Calculated properties

BSE on r2SCAN gives orthorhombic carbon disulfide (space group Cmce, No. 64) a X-ray linear dichroism (XLD) at the carbon K edge of 9.50 Mb and a BSE depth of the lowest-energy C K-edge XAS peak below the CBM of 4.2 eV.